DFT results

- GeH3Cl [Cmc21], -2% biaxial strain in the (001) plane: Hartree-Fock calculated lowest direct band-gap energy E_dir 13.53 eV